Simulation summary

formula & system & functional & remark & result \\
\hline
gaseous LiI & name: lithium iodide & CCSD(T)//ωB97X-D3(BJ) & not checked against measurements & vertical ionization potential 8.40 eV; ionization energy (adiabatic) 8.17 eV; vertical electron affinity 0.67 eV; adiabatic electron affinity (EA_a) 0.75 eV; vertical photodetachment energy of the anion 0.76 eV \\
gaseous AlCl2(StBu) & name: (tert-butanethiolato)dichloroaluminium & ωB97M-V//ωB97X-D3(BJ) & not checked against measurements & vertical ionization potential 9.45 eV; ionization energy (adiabatic) 8.92 eV; adiabatic electron affinity (EA_a) 0.94 eV; vertical photodetachment energy of the anion 2.08 eV \\
gaseous Ir(Me-amd)(CO) & name: carbonyl(N,N'-dimethylacetamidinato)iridium & r2SCAN-D4//ωB97X-D3(BJ) & not checked against measurements & vertical ionization potential 6.84 eV; ionization energy (adiabatic) 6.67 eV; vertical electron affinity 0.81 eV; adiabatic electron affinity (AEA) for forming the rearranged anion 1.32 eV; VDE of the anion after isomerisation 2.50 eV \\
gaseous Mn(MeCp)(CO) & name: carbonyl(methylcyclopentadienyl)manganese & B2GP-PLYP-D3(BJ)//ωB97X-D3(BJ) & not checked against measurements; spin-contaminated & vertical ionization potential 6.14 eV; adiabatic electron affinity (EA_a) 0.47 eV; vertical photodetachment energy of the anion 0.70 eV \\
gaseous SbS & name: antimony monosulfide & PBE0-D3(BJ)//ωB97X-D3(BJ) & not checked against measurements & vertical ionization potential 7.82 eV; ionization energy (adiabatic) 7.80 eV; vertical electron affinity 1.66 eV; adiabatic electron affinity (EA_a) 1.81 eV; vertical photodetachment energy of the anion 1.86 eV \\
gaseous GeMeBr3 & name: tribromo(methyl)germane & ωB97M-V//ωB97X-D3(BJ) & not checked against measurements & vertical ionization potential 10.58 eV; ionization energy (adiabatic) 9.91 eV; vertical electron affinity 0.26 eV; adiabatic electron affinity (EA_a) 1.60 eV; vertical photodetachment energy of the anion 3.07 eV \\
gaseous AlH(CF3) & name: hydrido(trifluoromethyl)aluminium & PBE0-D3(BJ)//ωB97X-D3(BJ) & not checked against measurements & vertical ionization potential 8.63 eV; adiabatic ionization energy (rearranged cation) 6.39 eV; vertical electron affinity 1.29 eV; adiabatic electron affinity (EA_a) 1.73 eV; vertical photodetachment energy of the anion 2.11 eV \\
gaseous Rh(cod) & name: (1,5-cyclooctadiene)rhodium & r2SCAN-D4//ωB97X-D3(BJ) & not checked against measurements & vertical ionization potential 6.00 eV; ionization energy (adiabatic) 5.91 eV \\
gaseous MnBr2 & name: manganese dibromide & ωB97M-V//ωB97X-D3(BJ) & not checked against measurements; spin-contaminated & vertical ionization potential 10.36 eV; ionization energy (adiabatic) 10.28 eV \\
gaseous Ir(C5Me5)(cod) & name: (1,5-cyclooctadiene)(pentamethylcyclopentadienyl)iridium & PBE0-D3(BJ)//ωB97X-D3(BJ) & not checked against measurements & vertical ionization potential 6.50 eV; ionization energy (adiabatic) 6.13 eV \\
gaseous Mo(O)HCl & name: chlorohydridooxomolybdenum & PBE0-D3(BJ)//ωB97X-D3(BJ) & not checked against measurements & vertical ionization potential 9.70 eV; adiabatic ionization energy (rearranged cation) 8.41 eV; vertical electron affinity 1.51 eV; adiabatic electron affinity (EA_a) 1.58 eV; vertical photodetachment energy of the anion 1.64 eV \\
gaseous YBr3 & name: yttrium tribromide & CCSD(T)//ωB97X-D3(BJ) & not checked against measurements & vertical ionization potential 10.74 eV; ionization energy (adiabatic) 10.00 eV; vertical electron affinity 1.55 eV; adiabatic electron affinity (EA_a) 1.70 eV; vertical photodetachment energy of the anion 1.78 eV \\
gaseous InH2(NEtMe) & name: (ethylmethylamido)dihydridoindium & PBE0-D3(BJ)//ωB97X-D3(BJ) & not checked against measurements & vertical ionization potential 7.67 eV; ionization energy (adiabatic) 7.15 eV; adiabatic electron affinity (EA_a) 0.49 eV; vertical photodetachment energy of the anion 1.19 eV \\
gaseous Rh(C2H4) & name: (ethylene)rhodium & ωB97M-V//ωB97X-D3(BJ) & not checked against measurements & vertical ionization potential 7.21 eV; ionization energy (adiabatic) 7.02 eV \\
gaseous BaH & name: barium monohydride & CCSD(T)//ωB97X-D3(BJ) & not checked against measurements & vertical ionization potential 4.78 eV; ionization energy (adiabatic) 4.76 eV; vertical electron affinity 0.80 eV; adiabatic electron affinity (EA_a) 0.84 eV; vertical photodetachment energy of the anion 0.85 eV \\
gaseous ZnMe(OSiMe3) & name: methyl(trimethylsiloxo)zinc & PBE0-D3(BJ)//ωB97X-D3(BJ) & not checked against measurements & vertical ionization potential 9.27 eV; ionization energy (adiabatic) 8.60 eV \\